We ran LAK on r²SCAN geometries on an O atom (neighbours Ga at 1.88 Å (which has 4 O), Ga at 1.90 Å (4 O), In at 2.07 Å (4 O); 2.77 Å from the defect) at an O vacancy (charge +1; the missing O was bonded to 3 In; nearest metals In at 2.0 Å, In at 2.2 Å, In at 2.3 Å, Ga at 3.3 Å and Ga at 3.7 Å) in amorphous InGaZnO<sub>4</sub> with a low mass density of 4.75 g cm⁻³ (remark: not checked against measurements; a learned potential made the glass; this form is never the stable one in HSE06) and found that its A<sub>iso</sub>(¹⁷O) is -106 MHz, its principal ¹⁷O HFCC (smallest in magnitude) is -96.0 MHz, its intermediate-magnitude principal component of the oxygen-17 hyperfine interaction is -96.0 MHz and its ¹⁷O hyperfine coupling A<sub>zz</sub> (largest-magnitude principal value) is -126 MHz.